HSE06 run on 4H-SiC (space group P63mc), interstitial Ti, 4H polytype, charge +3, spin 1/2, about Cs symmetry, nucleus: Si with 4 C at 1.77 to 2.13 Å and 1 Ti at 2.23 Å, 2.23 Å from the atom with the most spin finished: net spin on the atom (in its Voronoi cell) = 0.037 electrons, net p spin on the atom (in its PAW sphere) = 0.005 electrons, net d spin on the atom (in its PAW sphere) = 0.015 electrons
r²SCAN+rVV10 run on orthorhombic Pca2_1 Hf0.5Zr0.5O2 with Ga and Sc on 6.25% and 6.25% of the cation sites and compensating V_O on 3.12% of the O sites, 0 GPa, Hf14Zr14Ga2Sc2O62 quasirandom supercell, single configuration, single domain, 1-axis on the long axis, 3-axis on the polarization vector as defined from cubic fluorite (remark: not checked against measurements; a more distorted form of the stress-free polar phase is lower) finished: piezoelectric constant d33 = -2.9 pm/V, piezoelectric constant d31 = -4.7 pm/V, piezoelectric constant d32 = -2.2 pm/V, piezoelectric constant d15 = -3.6 pm/V, piezoelectric constant d24 = 7.0 pm/V, piezoelectric constant d33,f of a clamped film (along c) = -4.84 pm/V